Relaxed structures from a DFT study of interstitial O near the interface of amorphous La2O3 on amorphous SiO2

They can include metastable forms and reference structures, such as a clean host or a free molecule. Learned potentials proposed many of the starting structures, and made any amorphous part.

A periodic cell (La36O125Si35, charge -1, net moment 1 μB), relaxed in r2SCAN:
196
Lattice="11 0 0 0 11 0 0 0 26.0342" pbc="T T T"
Si 1.379 3.892 0.05
La 4.909 10.434 0.076
O 5.735 8.077 0.253
O 0.964 8.202 0.352
La 1.348 0.866 0.479
O 7.424 10.822 0.564
O 9.99 0.425 0.794
La 8.739 2.983 0.756
O 2.744 3.336 0.806
O 0.138 3.293 0.9
La 10.342 6.438 0.899
O 3.022 10.458 1.085
La 2.833 7.006 1.379
O 6.117 3.234 1.499
O 8.794 4.961 2.153
La 7.256 8.942 2.422
O 5.39 10.521 2.405
O 9.527 8.25 2.529
O 0.928 6.072 2.564
O 8.618 2.023 2.808
La 6.47 5.29 2.76
O 1.285 0.878 2.916
O 4.109 5.688 2.884
La 10.046 0.002 3.276
La 2.717 3.778 3.316
La 6.366 1.505 3.389
O 2.759 8.281 3.369
La 3.155 10.618 3.494
O 4.048 2.103 3.991
O 6.415 7.441 3.958
La 9.629 3.874 4.199
La 0.192 7.524 4.21
O 7.901 10.248 4.287
O 6.97 4.012 4.509
O 0.983 3.603 4.849
La 4.03 7.108 4.929
O 0.251 9.779 4.933
O 10.084 1.608 5.013
O 3.582 4.849 5.526
O 9.98 5.786 5.561
O 6.312 1.414 5.702
La 1.202 1.436 5.813
O 1.814 7.3 6.043
La 7.477 8.496 6.007
O 2.918 10.685 5.999
La 5.348 3.465 6.185
La 8.434 1.007 6.457
La 1.461 5.051 6.741
O 5.302 8.181 6.713
La 1.267 9.331 7.081
O 7.394 10.254 7.52
O 8.745 3.091 7.553
O 1.509 2.718 7.717
La 8.799 5.598 7.749
O 8.979 7.934 7.745
La 4.896 10.463 7.694
O 10.606 0.234 7.799
O 6.281 4.965 7.953
O 5.041 2.012 8.271
O 10.906 5.147 8.537
O 2.914 9.514 8.579
O 2.885 5.282 8.746
La 4.801 6.846 8.99
La 10.544 2.677 9.162
La 9.214 9.824 9.175
La 7 3.019 9.264
La 3.183 2.934 9.366
O 5.506 9.079 9.584
O 8.71 1.365 10.034
O 8.568 4.619 10.077
La 1.067 5.944 10.389
O 0.146 8.745 10.452
O 1.123 3.618 10.69
O 3.04 7.159 10.773
La 2.413 9.733 10.799
O 2.61 1.163 10.874
O 6.03 6.532 11.064
O 8.496 9.828 11.434
O 4.052 3.873 11.547
O 6.541 2.808 11.589
La 6.266 8.862 11.683
La 7.903 5.337 12.099
O 3.907 8.582 12.225
La 8.285 1.111 12.258
O 5.892 0.1 12.515
Si 5.311 3.389 12.458
La 2.005 2.572 12.556
O 10.655 6.313 12.585
La 10.179 8.78 12.676
La 4.13 6.291 12.778
O 10.919 1.586 12.861
O 1.355 9.721 13.037
O 1.886 5.068 13.2
O 8.736 3.39 13.279
O 5.849 4.652 13.291
O 8.167 7.56 13.386
O 4.637 2.248 13.457
Si 5.009 0.672 13.71
Si 0.531 5.695 13.805
O 3.533 0.026 13.965
O 5.681 7.634 14.013
O 9.611 10.744 14.059
Si 10.669 0.919 14.323
Si 2.125 10.274 14.317
Si 7.137 7.759 14.632
Si 9.417 3.559 14.716
O 10.658 4.629 14.676
O 0.942 6.936 14.862
O 1.131 0.429 14.966
O 5.98 0.601 15.02
O 10.018 2.133 15.256
O 2.486 9.033 15.317
O 7.333 9.259 15.273
O 3.478 6.45 15.437
O 8.262 4.142 15.731
Si 2.203 7.496 15.709
O 7.507 6.697 15.828
Si 6.681 10.527 16
O 5.654 4.892 16.229
Si 7.263 5.219 16.411
Si 4.226 5.528 16.6
O 7.837 0.292 16.838
O 3.125 4.39 16.985
O 5.48 10.052 16.981
O 2.058 7.507 17.334
O 1 2.912 17.732
O 4.433 6.523 17.865
O 7.611 5.178 18.013
Si 8.328 1.141 18.1
O 9.936 1.339 18.131
O 7.602 2.585 18.192
Si 2.416 3.554 18.17
Si 3.268 7.51 18.426
Si 5.205 9.858 18.544
O 3.451 2.378 18.567
O 3.888 8.956 18.719
Si 10.788 2.566 18.758
O 9.787 3.838 18.926
Si 8.161 3.941 18.893
O 6.548 9.175 19.181
O 4.903 0.277 19.273
O 2.002 4.478 19.447
O 7.932 0.393 19.47
Si 3.806 1.347 19.758
O 2.732 6.94 19.815
Si 7.646 9.95 20.089
O 2.475 0.565 20.245
O 0.397 2.176 20.219
O 9.075 9.205 20.285
O 7.63 4.038 20.417
Si 2.506 5.535 20.556
O 4.41 2.245 20.968
Si 1.145 1.01 21.071
O 3.893 4.911 21.108
O 0.345 8.189 21.241
O 0.105 10.787 21.164
Si 10.296 9.411 21.354
O 6.887 10.198 21.483
O 1.493 5.905 21.778
Si 4.41 3.588 21.865
Si 7.465 3.793 21.995
Si 1.352 7.461 22.285
O 2.881 8.062 22.257
O 5.892 3.875 22.4
O 1.669 1.537 22.509
O 8 2.321 22.459
O 8.194 4.968 22.808
O 9.584 9.435 22.795
Si 6.316 10.095 22.95
O 4.766 9.672 23.098
O 3.489 3.362 23.178
Si 3.892 8.346 23.468
O 6.361 0.55 23.659
Si 2.471 2.193 23.761
O 4.937 7.172 23.812
O 0.843 7.757 23.785
O 7.191 9.023 23.781
Si 7.576 1.636 23.881
O 9.017 7.121 23.975
Si 8.778 8.698 23.96
Si 8.354 5.658 24.261
O 8.82 0.816 24.538
O 1.359 2.969 24.669
O 0.996 10.337 24.735
O 3.4 1.338 24.766
O 3.068 8.65 24.843
O 7.049 2.734 24.902
O 6.913 5.943 24.986
Si 1.361 8.824 24.968
O 9.274 4.889 25.287
Si 5.561 6.805 25.296
O 9.206 9.283 25.401
La 4.891 3.465 25.69
O 1.4 5.466 25.89
Si 8.859 10.821 25.872
O 4.583 5.746 26.01

A periodic cell (La36O125Si35, charge -1, net moment 1 μB), relaxed in r2SCAN:
196
Lattice="11 0 0 0 11 0 0 0 26.0342" pbc="T T T"
Si 1.379 3.881 0.047
La 4.913 10.406 0.106
O 5.718 8.056 0.256
O 0.96 8.178 0.357
La 1.355 0.859 0.481
O 7.424 10.811 0.576
O 9.991 0.414 0.794
La 8.731 2.971 0.755
O 2.74 3.319 0.807
O 0.129 3.304 0.897
La 10.349 6.401 0.898
O 3.018 10.436 1.102
La 2.847 6.995 1.386
O 6.138 3.22 1.492
O 8.795 4.939 2.165
O 5.39 10.5 2.434
O 9.533 8.207 2.508
La 7.278 8.918 2.472
O 0.953 6.05 2.567
O 8.637 2.007 2.813
La 6.472 5.266 2.783
O 1.318 0.934 2.904
O 4.117 5.663 2.901
La 10.081 0.019 3.285
La 2.683 3.774 3.322
La 6.39 1.479 3.389
O 2.797 8.261 3.372
La 3.119 10.594 3.519
O 6.428 7.43 4.024
O 4.1 2.178 4.058
La 9.621 3.847 4.223
La 0.21 7.529 4.184
O 7.95 10.209 4.319
O 6.965 3.948 4.492
O 0.385 9.797 4.841
O 0.969 3.598 4.874
O 10.102 1.587 5.03
La 4.047 7.085 4.966
O 3.55 4.853 5.559
O 10.033 5.782 5.571
O 6.35 1.345 5.702
La 1.21 1.475 5.896
O 1.827 7.319 6.01
O 2.963 10.709 6.004
La 5.278 3.364 6.117
La 7.412 8.543 6.095
La 8.473 1.004 6.508
La 1.427 5.11 6.753
O 5.254 8.206 6.825
La 1.291 9.347 7.05
O 8.834 3.114 7.513
O 10.642 0.164 7.687
O 6.414 5.032 7.677
La 8.833 5.614 7.701
O 8.992 7.969 7.727
O 7.385 10.29 7.677
La 4.833 10.534 7.723
O 1.547 2.826 7.755
O 4.975 1.944 8.208
O 10.899 5.247 8.595
O 2.768 9.768 8.658
O 2.763 5.605 8.785
La 4.78 6.797 9.105
La 10.604 2.851 9.211
La 6.994 2.959 9.219
La 9.328 9.826 9.178
La 3.29 3.115 9.421
O 5.295 4.504 9.546
O 5.163 9.236 9.85
O 8.9 1.357 10.033
O 8.559 4.541 10.082
La 1.131 6.162 10.426
O 0.097 8.589 10.53
O 1.152 3.757 10.753
O 2.638 1.274 10.899
La 2.844 9.88 10.889
O 6.147 6.719 11.206
O 3.19 7.297 11.158
O 8.506 9.85 11.428
O 6.439 2.417 11.56
La 6.349 8.937 11.738
O 4.022 3.817 11.756
La 7.99 5.393 12.057
La 8.486 1.179 12.209
Si 5.355 3.2 12.469
O 4.763 10.579 12.473
La 1.972 2.626 12.576
O 10.637 6.299 12.659
La 10.268 8.785 12.678
La 4.233 6.129 12.813
O 10.961 1.46 12.985
O 1.569 9.741 13.097
O 8.816 3.404 13.228
O 6.021 4.484 13.189
O 1.911 5.087 13.284
O 8.176 7.628 13.382
O 4.661 2.107 13.509
Si 4.73 0.497 13.77
Si 0.526 5.666 13.86
O 5.662 7.742 13.966
O 9.46 10.715 14.048
Si 10.566 0.814 14.43
Si 2.043 10.245 14.54
O 3.342 0.233 14.579
O 6.124 0.273 14.618
Si 7.132 7.743 14.62
Si 9.414 3.52 14.71
O 10.677 4.56 14.716
O 0.894 6.889 14.944
O 0.851 0.153 15.213
O 9.934 2.081 15.286
O 3.481 6.399 15.441
O 2.467 8.941 15.429
O 7.395 9.109 15.477
O 8.222 4.051 15.701
O 7.433 6.562 15.704
Si 2.18 7.401 15.772
Si 6.722 10.49 15.912
O 5.607 4.779 16.181
Si 7.213 5.122 16.362
Si 4.204 5.448 16.598
O 7.811 0.388 16.709
O 5.457 10.229 16.899
O 3.085 4.333 16.965
O 2.054 7.344 17.394
O 0.966 2.897 17.748
O 4.461 6.428 17.864
Si 8.287 1.143 18.043
O 7.569 5.148 17.963
O 9.895 1.333 18.126
O 7.555 2.578 18.189
Si 2.376 3.547 18.185
Si 3.314 7.443 18.423
Si 5.187 9.88 18.442
O 3.415 2.39 18.619
O 3.902 8.923 18.55
Si 10.747 2.554 18.764
O 9.746 3.829 18.918
Si 8.121 3.934 18.879
O 6.523 9.161 19.061
O 4.845 0.241 19.255
O 7.872 0.346 19.379
O 1.969 4.534 19.416
Si 3.77 1.317 19.772
O 2.858 6.945 19.865
Si 7.604 9.908 20.019
O 2.43 0.543 20.243
O 0.361 2.174 20.226
O 9.045 9.189 20.244
O 7.594 4.051 20.402
Si 2.521 5.533 20.559
O 4.404 2.172 20.997
Si 1.105 1 21.074
O 3.873 4.834 21.096
O 0.055 10.784 21.147
O 0.325 8.187 21.228
Si 10.259 9.398 21.327
O 6.828 10.117 21.412
O 1.499 5.92 21.766
Si 4.402 3.53 21.873
Si 7.456 3.792 21.985
Si 1.337 7.473 22.281
O 2.857 8.092 22.261
O 8.027 2.333 22.447
O 5.884 3.838 22.395
O 1.643 1.518 22.51
O 8.172 4.979 22.791
O 9.547 9.422 22.765
Si 6.303 10.081 22.907
O 4.751 9.679 23.099
O 3.484 3.325 23.189
Si 3.875 8.356 23.47
O 6.382 0.548 23.578
Si 2.457 2.162 23.766
O 4.915 7.174 23.807
O 0.824 7.755 23.782
O 7.172 9.021 23.759
Si 7.584 1.631 23.858
Si 8.758 8.693 23.948
O 8.999 7.117 23.973
Si 8.335 5.655 24.253
O 8.815 0.813 24.54
O 1.351 2.948 24.673
O 0.978 10.324 24.746
O 3.384 1.304 24.77
O 3.054 8.646 24.849
O 7.036 2.714 24.884
O 6.891 5.933 24.97
Si 1.347 8.812 24.975
O 9.251 4.878 25.276
Si 5.542 6.793 25.288
O 9.195 9.282 25.383
La 4.89 3.449 25.695
O 1.408 5.453 25.879
Si 8.855 10.814 25.874
O 4.566 5.728 25.997

A periodic cell (La36O125Si35, charge -2), relaxed in r2SCAN:
196
Lattice="11 0 0 0 11 0 0 0 26.0342" pbc="T T T"
Si 1.372 3.886 0.035
La 4.892 10.43 0.095
O 5.712 8.071 0.241
O 0.968 8.202 0.34
La 1.323 0.861 0.49
O 7.408 10.797 0.56
O 9.977 0.398 0.802
La 8.733 2.986 0.766
O 2.731 3.325 0.796
O 0.131 3.273 0.872
La 10.335 6.443 0.912
O 3.003 10.463 1.091
La 2.835 6.996 1.386
O 6.119 3.231 1.49
O 8.793 4.946 2.158
La 7.219 8.925 2.441
O 5.372 10.503 2.402
O 9.493 8.233 2.508
O 0.925 6.082 2.557
O 8.606 2.008 2.791
La 6.461 5.287 2.76
O 1.235 0.845 2.906
O 4.101 5.666 2.853
La 2.694 3.744 3.326
La 10.008 10.971 3.294
La 6.348 1.499 3.395
O 2.815 8.276 3.359
La 3.126 10.621 3.511
O 4.014 2.023 3.905
O 6.391 7.418 3.975
La 9.575 3.83 4.24
La 0.135 7.485 4.23
O 7.861 10.211 4.301
O 6.947 4 4.487
O 0.941 3.549 4.843
La 4.017 7.086 4.931
O 0.221 9.736 4.924
O 9.993 1.558 5.041
O 3.579 4.797 5.446
O 9.906 5.787 5.527
O 6.314 1.442 5.68
La 1.125 1.363 5.857
O 1.787 7.245 5.994
La 7.463 8.487 6.034
O 2.854 10.672 6.053
La 5.363 3.501 6.225
La 8.377 0.997 6.537
La 1.485 4.992 6.73
O 5.294 8.165 6.744
La 1.209 9.233 7.121
O 8.734 3.114 7.537
O 7.332 10.212 7.57
O 1.501 2.676 7.708
O 9.058 7.969 7.704
La 4.839 10.415 7.74
O 10.61 0.236 7.782
La 8.805 5.62 7.755
O 6.319 4.979 7.911
O 5.094 2.024 8.256
O 10.915 5.113 8.494
O 2.903 9.19 8.505
O 3 5.174 8.568
La 4.673 6.863 9.005
La 10.556 2.686 9.152
La 9.259 9.816 9.206
La 3.201 2.9 9.345
La 7.005 3.071 9.289
O 5.251 9.257 9.737
O 8.706 1.399 10.006
O 8.575 4.688 10.083
La 1.003 5.946 10.413
O 0.091 8.664 10.425
O 1.144 3.583 10.662
O 2.939 7.013 10.703
O 2.691 1.111 10.848
La 2.685 9.568 10.838
O 6.009 6.617 11.024
O 8.525 9.88 11.438
O 4.065 3.858 11.49
O 6.577 2.883 11.61
La 6.234 8.936 11.773
La 7.86 5.408 12.107
La 8.315 1.162 12.252
Si 5.312 3.452 12.445
O 4.058 8.745 12.413
La 2.059 2.526 12.512
O 5.973 0.208 12.581
O 10.696 6.328 12.59
La 10.235 8.814 12.646
La 4.095 6.435 12.73
O 10.923 1.638 12.852
O 1.416 9.77 12.991
O 1.905 5.047 13.222
O 8.751 3.469 13.288
O 5.812 4.738 13.256
O 8.277 7.581 13.436
O 4.671 2.328 13.482
Si 5.036 0.754 13.747
Si 0.564 5.707 13.813
O 3.542 0.149 14
O 5.794 7.522 14.045
O 9.625 10.787 14.049
Si 10.684 0.959 14.31
Si 2.164 10.32 14.284
Si 9.439 3.61 14.722
O 10.671 4.687 14.719
Si 7.225 7.76 14.66
O 0.985 6.974 14.846
O 1.14 0.454 14.942
O 5.964 0.654 15.089
O 10.033 2.174 15.249
O 7.337 9.296 15.246
O 2.508 9.088 15.307
O 3.509 6.505 15.438
Si 2.233 7.55 15.695
O 8.286 4.17 15.759
O 7.613 6.753 15.905
Si 6.687 10.543 16.004
O 5.701 4.961 16.234
Si 7.311 5.266 16.438
Si 4.262 5.58 16.585
O 7.853 0.286 16.854
O 3.17 4.429 16.979
O 5.502 10.025 16.99
O 2.08 7.562 17.325
O 1.028 2.94 17.713
O 4.452 6.564 17.867
O 7.633 5.194 18.047
Si 8.357 1.151 18.095
O 9.967 1.353 18.113
Si 2.449 3.579 18.145
O 7.63 2.594 18.187
Si 3.28 7.541 18.423
O 3.472 2.391 18.539
Si 5.224 9.869 18.552
Si 10.819 2.58 18.737
O 3.902 8.98 18.756
O 9.815 3.847 18.924
Si 8.188 3.944 18.898
O 6.564 9.196 19.204
O 4.933 0.303 19.259
O 2.032 4.483 19.437
O 7.976 0.414 19.475
Si 3.825 1.367 19.735
O 2.731 6.952 19.801
Si 7.666 9.978 20.098
O 2.5 0.574 20.223
O 0.426 2.181 20.198
O 9.085 9.213 20.29
O 7.66 4.019 20.424
Si 2.521 5.548 20.545
O 4.418 2.27 20.946
Si 1.168 1.014 21.051
O 3.907 4.934 21.111
O 0.128 10.79 21.144
O 0.348 8.191 21.234
Si 10.309 9.421 21.352
O 6.912 10.251 21.489
O 1.499 5.908 21.763
Si 4.418 3.602 21.859
Si 7.477 3.78 22
O 2.882 8.068 22.24
Si 1.356 7.462 22.277
O 5.902 3.879 22.39
O 1.686 1.533 22.491
O 7.998 2.306 22.466
O 8.209 4.954 22.808
O 9.601 9.455 22.793
Si 6.32 10.107 22.946
O 4.771 9.675 23.059
O 3.495 3.361 23.165
Si 3.894 8.358 23.45
O 6.35 0.55 23.677
Si 2.477 2.192 23.753
O 4.935 7.181 23.792
O 0.851 7.756 23.776
O 7.196 9.022 23.756
Si 7.571 1.632 23.894
O 9.024 7.124 23.927
Si 8.784 8.7 23.943
Si 8.361 5.668 24.252
O 8.81 0.806 24.548
O 1.36 2.972 24.647
O 0.989 10.338 24.722
O 3.403 1.336 24.756
O 3.071 8.669 24.823
O 7.048 2.742 24.9
O 6.919 5.97 24.964
Si 1.363 8.829 24.96
O 9.273 4.909 25.289
Si 5.553 6.805 25.277
O 9.199 9.27 25.392
La 4.879 3.451 25.705
O 1.39 5.459 25.882
Si 8.845 10.803 25.88
O 4.576 5.734 25.972

A periodic cell (La36O125Si35, charge -2), relaxed in r2SCAN:
196
Lattice="11 0 0 0 11 0 0 0 26.0342" pbc="T T T"
Si 1.379 3.872 0.035
La 4.919 10.393 0.114
O 5.698 8.041 0.234
O 0.957 8.168 0.37
La 1.346 0.856 0.479
O 7.416 10.791 0.549
O 9.981 0.391 0.787
La 8.732 2.958 0.786
O 2.731 3.296 0.8
O 0.121 3.292 0.868
La 10.351 6.37 0.931
O 3.02 10.445 1.085
La 2.855 6.968 1.397
O 6.148 3.204 1.485
O 8.817 4.9 2.19
O 5.395 10.486 2.427
O 9.52 8.146 2.508
La 7.276 8.91 2.48
O 0.974 6.029 2.576
O 8.642 1.979 2.83
La 6.488 5.269 2.764
O 1.301 0.905 2.877
O 4.126 5.623 2.883
La 10.091 10.986 3.299
La 6.39 1.469 3.424
La 2.695 3.735 3.354
O 2.847 8.24 3.357
La 3.114 10.582 3.517
O 4.089 2.102 4.034
O 6.425 7.414 4.008
La 0.187 7.462 4.22
La 9.58 3.789 4.334
O 7.942 10.178 4.319
O 6.964 3.963 4.463
O 0.393 9.729 4.823
O 0.985 3.55 4.92
O 10.123 1.516 5.046
La 4.059 7.067 4.965
O 3.58 4.818 5.541
O 10.03 5.751 5.583
O 6.444 1.411 5.716
La 1.224 1.427 5.958
O 1.848 7.253 6.011
O 2.977 10.632 5.973
La 7.433 8.516 6.101
La 5.357 3.423 6.167
La 8.523 0.973 6.58
La 1.487 5.045 6.789
O 5.27 8.137 6.838
La 1.282 9.285 7.05
O 8.945 3.152 7.379
O 10.668 0.075 7.646
O 9.081 7.968 7.645
O 6.414 5.016 7.738
O 7.37 10.236 7.689
La 4.809 10.464 7.748
O 1.549 2.78 7.798
La 8.86 5.593 7.757
O 4.967 1.973 8.195
O 0.001 5.32 8.622
O 2.698 9.892 8.652
O 2.966 5.399 8.819
La 5.04 6.554 9.058
La 7.014 2.858 9.213
La 9.358 9.764 9.185
La 10.603 2.861 9.274
La 3.274 3.017 9.5
O 5.077 9.208 9.808
O 8.901 1.276 9.917
O 8.718 4.356 10.027
O 5.542 4.123 10.377
La 1.237 6.081 10.463
O 0.151 8.576 10.537
O 6.723 6.862 10.669
O 1.115 3.737 10.807
O 2.62 1.215 10.929
La 2.849 9.824 10.886
O 3.303 7.204 11.266
O 8.519 9.838 11.43
O 6.505 2.215 11.548
La 6.36 8.89 11.635
O 3.728 3.899 11.838
La 8.011 5.375 11.921
Si 5.348 3.362 11.98
La 8.481 1.171 12.168
O 4.791 10.523 12.45
La 2.014 2.551 12.683
O 10.732 6.312 12.651
La 10.279 8.782 12.678
O 5.992 4.552 12.928
O 10.897 1.489 12.961
La 4.077 5.998 12.988
O 1.545 9.769 13.096
O 4.645 2.171 13.199
O 8.796 3.431 13.208
O 8.242 7.575 13.392
O 1.848 4.982 13.547
Si 4.737 0.617 13.611
O 5.705 7.6 13.807
Si 0.471 5.693 13.953
O 9.456 10.724 14.088
O 3.316 0.367 14.433
Si 10.529 0.867 14.419
Si 2.043 10.347 14.5
O 6.054 0.411 14.606
Si 7.128 7.715 14.552
Si 9.323 3.571 14.705
O 10.488 4.717 14.818
O 0.859 6.988 14.97
O 0.865 0.271 15.181
O 9.902 2.146 15.275
O 7.257 9.149 15.33
O 2.454 9.067 15.445
O 3.437 6.524 15.496
O 8.08 4.04 15.673
O 7.389 6.614 15.738
Si 2.132 7.533 15.795
Si 6.633 10.531 15.834
O 5.521 4.863 16.16
Si 7.141 5.156 16.349
Si 4.137 5.532 16.626
O 7.745 0.356 16.696
O 5.39 10.225 16.851
O 3.012 4.419 16.975
O 2.006 7.471 17.42
O 0.928 2.927 17.736
O 4.403 6.485 17.908
Si 8.246 1.138 18.003
O 7.496 5.144 17.955
O 9.857 1.342 18.069
O 7.507 2.57 18.158
Si 2.329 3.59 18.18
Si 5.166 9.922 18.409
Si 3.261 7.512 18.456
O 3.39 2.441 18.581
O 3.88 8.977 18.609
Si 10.7 2.557 18.729
O 9.694 3.828 18.887
Si 8.067 3.925 18.854
O 6.509 9.205 19.02
O 4.843 0.303 19.201
O 7.875 0.368 19.372
O 1.926 4.545 19.437
Si 3.758 1.364 19.729
O 2.781 6.977 19.877
Si 7.588 9.929 19.999
O 2.42 0.585 20.2
O 0.31 2.164 20.192
O 9.025 9.198 20.228
O 7.559 4.032 20.386
Si 2.487 5.553 20.568
Si 1.088 1.01 21.04
O 4.392 2.216 20.954
O 3.86 4.873 21.082
O 0.065 10.771 21.112
O 0.29 8.174 21.233
Si 10.241 9.402 21.311
O 6.8 10.12 21.389
O 1.476 5.919 21.788
Si 4.386 3.56 21.853
Si 7.439 3.78 21.973
Si 1.307 7.475 22.294
O 2.822 8.104 22.261
O 8 2.317 22.431
O 5.867 3.853 22.386
O 1.621 1.531 22.476
O 9.528 9.448 22.747
O 8.178 4.953 22.776
Si 6.287 10.075 22.891
O 4.735 9.673 23.079
O 3.457 3.338 23.154
Si 3.852 8.359 23.464
O 6.373 0.537 23.57
Si 2.443 2.168 23.739
O 7.16 9.008 23.728
O 4.887 7.168 23.786
O 0.798 7.754 23.793
Si 7.576 1.62 23.854
O 8.993 7.113 23.901
Si 8.748 8.688 23.92
Si 8.335 5.656 24.231
O 8.811 0.797 24.522
O 3.376 1.305 24.728
O 1.344 2.952 24.651
O 0.961 10.315 24.746
O 3.039 8.645 24.845
O 7.034 2.704 24.878
O 6.886 5.95 24.925
Si 1.333 8.806 24.99
O 9.235 4.893 25.277
Si 5.527 6.782 25.262
O 9.183 9.264 25.359
La 4.884 3.421 25.71
O 1.414 5.443 25.873
Si 8.85 10.798 25.859
O 4.567 5.702 25.967

A periodic cell (La36O125Si35), relaxed in r2SCAN:
196
Lattice="11 0 0 0 11 0 0 0 26.0342" pbc="T T T"
Si 1.374 3.874 0.062
La 4.926 10.403 0.087
O 5.708 8.054 0.266
O 0.96 8.173 0.363
La 1.362 0.845 0.489
O 7.429 10.803 0.599
O 9.995 0.409 0.802
La 8.737 2.958 0.756
O 2.743 3.317 0.813
O 0.134 3.301 0.936
La 10.357 6.399 0.904
O 3.041 10.435 1.123
La 2.855 7.008 1.379
O 6.112 3.198 1.516
O 8.792 4.934 2.192
O 5.404 10.474 2.449
La 7.276 8.89 2.467
O 0.964 6.047 2.581
O 9.558 8.251 2.553
O 8.633 1.986 2.823
La 6.473 5.209 2.835
O 1.318 0.882 2.946
O 4.13 5.684 2.901
La 2.691 3.803 3.292
La 10.075 10.973 3.277
La 6.397 1.46 3.38
O 2.794 8.261 3.401
La 3.163 10.58 3.511
O 6.466 7.402 4.047
O 4.034 2.135 4.084
La 9.667 3.84 4.197
La 0.249 7.536 4.2
O 7.96 10.202 4.335
O 6.911 3.83 4.526
O 0.98 3.598 4.84
O 0.37 9.794 4.915
O 10.105 1.577 5.031
La 4.078 7.082 4.967
O 3.554 4.863 5.53
O 10.07 5.751 5.601
O 6.254 1.21 5.729
La 1.252 1.429 5.779
O 1.854 7.309 6.043
La 5.156 3.229 6.114
La 7.507 8.509 6.082
O 2.975 10.694 6.129
La 8.432 1.013 6.448
La 1.45 5.089 6.733
O 5.358 8.168 6.852
La 1.316 9.316 7.11
O 8.897 3.046 7.609
O 6.531 4.697 7.602
O 7.459 10.28 7.647
O 1.72 2.783 7.652
La 4.926 10.518 7.719
O 10.719 0.279 7.805
La 8.924 5.605 7.76
O 9.097 7.967 7.763
O 5.087 1.875 8.316
O 5.337 4.728 8.461
O 10.924 5.127 8.598
O 2.935 9.166 8.664
O 2.746 5.543 8.886
La 10.757 2.591 9.079
La 4.537 7.123 9.121
La 9.337 9.856 9.211
La 7.091 2.932 9.255
La 3.349 3.122 9.334
O 5.279 9.346 9.852
O 8.928 1.402 10.084
O 8.327 4.752 10.065
La 1.111 6.05 10.455
O 0.166 8.78 10.567
O 2.543 1.229 10.704
O 1.177 3.685 10.685
La 2.69 9.849 10.88
O 5.993 6.734 11.202
O 3.111 7.365 11.186
O 8.502 9.873 11.454
O 6.502 2.457 11.585
O 4.116 3.83 11.583
La 6.329 8.976 11.783
La 7.94 5.444 12.118
La 8.526 1.21 12.271
Si 5.363 3.214 12.444
La 1.996 2.593 12.481
O 4.661 10.561 12.48
O 10.597 6.306 12.647
La 10.268 8.816 12.708
La 4.217 6.168 12.814
O 0.015 1.499 13.044
O 1.55 9.8 13.123
O 8.83 3.449 13.237
O 5.968 4.493 13.217
O 1.874 5.074 13.175
O 4.597 2.112 13.418
O 8.145 7.659 13.388
Si 4.683 0.508 13.758
Si 0.521 5.67 13.825
O 5.642 7.748 13.982
O 9.488 10.748 14.057
Si 10.591 0.842 14.48
O 3.317 0.284 14.61
O 6.091 0.307 14.591
Si 7.111 7.773 14.642
Si 2.038 10.269 14.576
Si 9.425 3.557 14.726
O 10.7 4.582 14.723
O 0.928 6.904 14.878
O 0.842 0.148 15.28
O 9.923 2.11 15.302
O 3.479 6.382 15.427
O 2.491 8.944 15.414
O 7.368 9.159 15.46
O 8.235 4.103 15.706
O 7.427 6.602 15.727
Si 2.192 7.403 15.753
Si 6.694 10.54 15.905
O 5.617 4.795 16.188
Si 7.216 5.155 16.385
Si 4.205 5.446 16.6
O 7.79 0.446 16.679
O 5.444 10.276 16.902
O 3.091 4.326 16.965
O 2.044 7.342 17.37
O 0.95 2.914 17.75
O 4.45 6.439 17.855
Si 8.268 1.169 18.036
O 7.569 5.175 17.983
O 9.876 1.354 18.126
O 7.54 2.605 18.198
Si 2.368 3.549 18.186
Si 3.3 7.452 18.411
Si 5.168 9.896 18.442
O 3.883 8.936 18.518
O 3.396 2.384 18.622
Si 10.734 2.569 18.77
O 9.736 3.845 18.935
Si 8.112 3.954 18.898
O 6.498 9.166 19.063
O 4.826 0.243 19.275
O 7.845 0.348 19.352
O 1.973 4.542 19.414
Si 3.751 1.321 19.785
O 2.847 6.958 19.855
Si 7.586 9.918 20.014
O 0.352 2.184 20.229
O 9.028 9.204 20.247
O 2.413 0.546 20.261
O 7.579 4.062 20.421
Si 2.515 5.546 20.556
O 4.381 2.186 21.007
Si 1.087 1.009 21.082
O 3.864 4.852 21.112
O 0.318 8.204 21.228
O 0.03 10.801 21.161
Si 10.243 9.408 21.328
O 6.82 10.137 21.415
O 1.488 5.933 21.76
Si 4.384 3.542 21.884
Si 7.44 3.793 22
Si 1.328 7.483 22.276
O 2.852 8.097 22.265
O 5.868 3.837 22.418
O 1.623 1.526 22.522
O 8.009 2.331 22.459
O 8.162 4.968 22.818
O 9.538 9.413 22.772
Si 6.299 10.082 22.909
O 4.747 9.681 23.114
O 3.466 3.334 23.203
Si 3.872 8.354 23.473
O 6.377 0.541 23.604
Si 2.442 2.165 23.773
O 4.916 7.176 23.813
O 0.817 7.76 23.783
O 7.166 9.018 23.763
Si 7.578 1.628 23.87
O 8.99 7.111 24
Si 8.75 8.687 23.954
Si 8.326 5.648 24.275
O 8.812 0.815 24.558
O 1.335 2.939 24.695
O 3.372 1.306 24.779
O 0.98 10.324 24.769
O 7.037 2.708 24.907
O 3.051 8.641 24.857
O 6.88 5.921 24.995
Si 1.343 8.807 24.977
O 9.244 4.877 25.306
Si 5.533 6.791 25.294
O 9.189 9.277 25.392
La 4.89 3.455 25.681
O 1.398 5.448 25.9
Si 8.856 10.809 25.883
O 4.545 5.73 25.997
